According to r2SCAN+rVV10, CoNi2Zn2P2S2 (P3m1) (remark: the magnetic order is undecided) has a net spin moment of 0.0 μB per atom.
At the r2SCAN+U level, InTiIrO5 (P3m1) (remark: the magnetic order is undecided) shows a net spin moment of 0.0 μB per atom.
According to r2SCAN, CaFe4Al6Si2 (Immm) has a net spin moment of 0.0 μB per atom.
According to r2SCAN, Ga2TiO2 (P-3m1) has a net spin moment of 0.0 μB per atom.
At the r2SCAN level, ScSiO3 (C2/c) shows a net spin moment of 0.0 μB per atom.
At the r2SCAN+rVV10 level, TiCu4As2P2 (P2/m) shows a net spin moment of 0.0 μB per atom.
At the r2SCAN level, ZnCo4Fe6GeO16 (Cm) (remark: the magnetic order is undecided) shows a net spin moment of 1.1 μB per atom.
According to r2SCAN, NiCu6Sn (C2/m) has a net spin moment of 0.0 μB per atom.
According to r2SCAN+rVV10, Ni2TeS2 (P3) has a net spin moment of 0.0 μB per atom.
According to r2SCAN+rVV10, Ag2TiSnO6 (P2/m) has a net spin moment of 0.0 μB per atom.
At the r2SCAN level, Sm2YCuO5 (P-6m2) (remark: 4f moments left out) shows a net spin moment of 0.0 μB per atom.
At the r2SCAN+rVV10 level, MgHg3O4 (P-1) shows a net spin moment of 0.0 μB per atom.
At the r2SCANh level, tetragonal PbTiO3 (P4mm) shows a net spin moment of 0.0 μB per atom.
According to r2SCAN+U, LiCu3MnTeO6 (C2) has a net spin moment of 0.0 μB per atom.
At the r2SCAN level, Mg2Ti3 (I4/mmm) (remark: the magnetic order is undecided) shows a net spin moment of 0.0 μB per atom.
According to r2SCAN, CrNi2Ga2 (P2/m) has a net spin moment of 0.0 μB per atom.
According to r2SCAN, TiTaCo6 (Fm-3m) has a net spin moment of 0.6 μB per atom.
According to r2SCAN+U, NiMnCr2O6 (R3) has a net spin moment of 0.7 μB per atom.
At the r2SCAN+rVV10 level, RhC2O5 (P1) (remark: the magnetic order is undecided) shows a net spin moment of 0.0 μB per atom.
According to r2SCAN+rVV10, RuPoBr6 (P-1) has a net spin moment of 0.0 μB per atom.
According to r2SCAN, ZrNiAs2 (I-42d) has a net spin moment of 0.0 μB per atom.
At the r2SCAN level, Hf2Ga2N (P-3m1) shows a net spin moment of 0.0 μB per atom.
At the r2SCAN level, LaGaAl (P6/mmm) shows a net spin moment of 0.0 μB per atom.
At the r2SCAN+U+rVV10 level, CoWO3(CO3) (Pc) shows a net spin moment of 0.0 μB per atom.